{"formula": "FePd₄Cu₄", "sg": "I4/mmm", "xc": "r2SCAN", "magnetisation [T]": 0.41, "spin polarisation at Fermi level [%]": -21}
{"formula": "C20H8CoN6S8", "sg": "P-1", "xc": "r²SCAN+rVV10", "magnetisation [T]": 0.020}
{"formula": "EuI₂ (europium diiodide)", "sg": "Pbca", "xc": "r²SCAN+rVV10", "magnetisation [T]": 0.69}
{"formula": "TlCaCrF6", "sg": "Imma", "xc": "r²SCAN+U", "magnetisation [T]": 0.25}
{"formula": "ScCoNi", "sg": "Imma", "xc": "r2SCAN", "magnetisation [T]": 0.31, "spin polarisation at Fermi level [%]": -44}
{"formula": "Sc6SeS3", "sg": "P21/m", "xc": "r2SCAN", "magnetisation [T]": 0.039, "spin polarisation at Fermi level [%]": 15}
{"formula": "Zr₅Mn₄Fe", "sg": "P4/mmm", "xc": "r2SCAN", "magnetisation [T]": 0.72, "spin polarisation at Fermi level [%]": -32}
{"formula": "BaCuTiSe₃", "sg": "Cmcm", "xc": "r2SCAN", "magnetisation [T]": 0.083}
{"formula": "LaRhBi₂", "sg": "I4/mmm", "xc": "r²SCAN+rVV10", "magnetisation [T]": 0.058, "spin polarisation at Fermi level [%]": 12}
{"formula": "Cr₂(PO₄)₃", "sg": "R-3", "xc": "r²SCAN+U", "magnetisation [T]": 0.17, "spin polarisation at Fermi level [%]": 100}
{"formula": "Ag3Mo2O8", "sg": "Cmce", "xc": "r2SCAN", "magnetisation [T]": 0.060, "spin polarisation at Fermi level [%]": -91}
{"formula": "U3Co4Ge7", "sg": "I4/mmm", "xc": "r2SCAN", "magnetisation [T]": 0.075, "spin polarisation at Fermi level [%]": 0.0}
{"formula": "ZnInVF6", "sg": "C2", "xc": "r²SCAN+U", "magnetisation [T]": 0.16}
{"formula": "TiFe₂Al₅", "sg": "I4/mmm", "xc": "r2SCAN", "magnetisation [T]": 0.46, "spin polarisation at Fermi level [%]": -53}
{"formula": "YFe₁₂B₆", "sg": "R-3m", "xc": "r2SCAN", "magnetisation [T]": 1.52, "spin polarisation at Fermi level [%]": -33}
{"formula": "VNi5", "sg": "C2/m", "xc": "r2SCAN", "magnetisation [T]": 0.10, "spin polarisation at Fermi level [%]": -23}
{"formula": "Eu2AuGe3", "sg": "Fmmm", "xc": "r2SCAN", "magnetisation [T]": 1.15, "spin polarisation at Fermi level [%]": 66}
{"formula": "V₆MoFe₅", "sg": "Immm", "xc": "r2SCAN", "magnetisation [T]": 0.27, "spin polarisation at Fermi level [%]": 35}
{"formula": "CsMgMn₂I₈", "sg": "R-3", "xc": "r²SCAN+U+rVV10", "magnetisation [T]": 0.22, "spin polarisation at Fermi level [%]": 100}
{"formula": "MnPd5Ag2", "sg": "I4/mmm", "xc": "r2SCAN", "magnetisation [T]": 0.48, "spin polarisation at Fermi level [%]": -37}
{"formula": "La6ZnIn2", "sg": "P-62m", "xc": "r2SCAN", "magnetisation [T]": 0.015, "spin polarisation at Fermi level [%]": -1}
{"formula": "Hf₃Fe₂In₃", "sg": "P-62m", "xc": "r2SCAN", "magnetisation [T]": 0.19, "spin polarisation at Fermi level [%]": 1}
{"formula": "TiTa₂Se₂S₄", "sg": "P3m1", "xc": "r²SCAN+rVV10", "magnetisation [T]": 0.087, "spin polarisation at Fermi level [%]": -56}
{"formula": "Cr₃Pt₅", "sg": "Cmmm", "xc": "r2SCAN", "magnetisation [T]": 0.32, "spin polarisation at Fermi level [%]": 28}